Sr5O4Se (C2/m) / MACE-MPA-0 (machine-learned potential) / lowest Γ-point phonon frequency excluding acoustic modes (imaginary reported as negative) 60.08 cm-1